{"formula": "OH adsorbed on Mo(110) precovered with 1.1 PhMe per nm²", "case": "1.75 nm² cell", "xc": "rev-vdW-DF2", "remark": "this method missed its lab check on clean surfaces; the clean surface's cell may differ in width", "change in adsorption energy from the clean surface (positive if weaker) [eV]": 0.06}
{"formula": "atomic H adsorbed on Ru(10-15) precovered with 2.4 ethylbenzene per nm²", "case": "1.69 nm² cell, PhEt: ethylbenzene", "xc": "optB88-vdW//rev-vdW-DF2", "remark": "the same calculation in rev-vdW-DF2 missed its lab check on clean surfaces; the clean surface's cell may differ in width", "change in adsorption energy from the clean surface (positive if weaker) [eV]": 0.03}
{"formula": "Rh(acac)(cod) adsorbed on Rh(111) precovered with 4.5 C2H5 per nm²", "case": "1.57 nm² cell, acac: acetylacetonate, cod: 1,5-cyclooctadiene", "xc": "r²SCAN+rVV10//rev-vdW-DF2", "remark": "the same calculation in rev-vdW-DF2 missed its lab check on clean surfaces; the slab's lower magnetic state isn't used; it binds differently on the clean surface", "change in adsorption energy from the clean surface (positive if weaker) [eV]": 2.35}
{"formula": "CH2/Ir(111) (methylcyclopentadienyl precoverage 1.9 nm⁻²)", "case": "cell cross-section 1.61 nm^2", "xc": "RPBE//rev-vdW-DF2", "remark": "the same calculation in rev-vdW-DF2 missed its lab check on clean surfaces; an adsorbed state may be short-lived; the clean surface's cell may differ in width", "change in adsorption energy from the clean surface (positive if weaker) [eV]": 0.19}